DFT results

formula & symmetry & method & result \\
\hline
RbNa3Ag2Sb2 & Pm & r2SCAN+rVV10 shifted to the HSE06 gap & calculated optical absorption onset relative to Eg 0.40 eV; absorption threshold for vertical transitions at α = 10 μm⁻¹ 1.70 eV; coefficient of direct absorption for 589 nm light 25 per μm; ideal solar cell efficiency for a 0.5 μm thick absorber with direct absorption only 21.1 % \\
CrPt2Zn & I4/mmm & DFT-r2SCAN & heat of formation -0.52 eV/atom \\